DFT results

PBE+D3 predicts that MgZn2O3 (space group Cm) (remark: doubtful: it includes the strain energy of another functional's geometry) has an energy relative to the Imm2 ordering of 0.514 meV per atom.